Calculations on NbCo2Al in P4/mmm with DFT-LDA (remark: without LO-TO splitting) yield a highest zone-center phonon frequency of 358 cm-1.
With PET-OMat-S (machine-learned potential), we obtain for D03 AlCu3 ((001) biaxial strain, ε = +1.6%) (remark: without LO-TO splitting) a highest zone-center phonon frequency of 283 cm-1.
Calculations on tetragonal TaTiGe2 in No. 123 with MACE-MPA-0 (machine-learned potential) (remark: without LO-TO splitting) yield a highest zone-center phonon frequency of 242 cm-1.
Calculations on AlB2P2As in I-4m2 with DFT (PBEsol) (remark: without LO-TO splitting) yield a highest zone-center phonon frequency of 693 cm-1.